DFT results

HfCl4 adsorbed on dried amorphous SiO2, with strained, exposed Si and 1.4 free OH per nm², coverage 0.69 per nm², reacted: split into HfCl3 (on O) and Cl (on Si), 1 Hf-Cl bond opened / r2SCAN+rVV10 (remark: this method missed its lab check; one small patch, and a learned potential made the glass; the surface is metastable, as it has a lower form; other products may be lower) / reactive adsorption energy from the gas (negative if exothermic): -2.96 eV
GaMe3 adsorbed on Si(100)-(2×1), with one F on each dimer atom, coverage 0.85 per nm², reacted: split into GaC2H6 (on Si) and CH3 (on Si), 1 Ga-C bond opened / RPBE-D3//r2SCAN+rVV10 (remark: not checked against measurements; other products may be lower) / reactive adsorption energy from the gas (negative if exothermic): -0.77 eV